Ni3Ti-type Pd₃Hf, DFT-r2SCAN optimised crystal structure; LAK; mean Fermi velocity: 6.58 ×10⁵ m/s
surface Ru vacancy on Al/Ru-terminated Ru₂Al₃(112) (Os₂Al₃ structure), most stable bulk-truncated termination; DFT (PBEsol) (remark: the same calculation in r2SCAN missed its lab check on pure metals' adatoms; this ideal face wouldn't be stable in equilibrium; uses lower magnetic states in which it wasn't relaxed); migration barrier (along [-110]): 2.14 eV